First-principles data

Crystal	Method	Remark	Thermochemical threshold energy at 0 K [eV]
dipolar dissociation (DD) channel e + Ti(SiH$_3$)Cl$_3$ → Cl⁻ + [Ti(SiH$_3$)Cl$_2$]⁺ + e (gas phase, rearranged cation)	PBE0-D3(BJ)//ωB97X-D3(BJ)	not checked against measurements	8.42
gas-phase dissociative ionization e⁻ + Ti(OMe)4 → Ti(OMe)3 + OCH3⁺ (rearranged) + 2 e⁻	r2SCAN-D4//ωB97X-D3(BJ)	not checked against measurements	11.49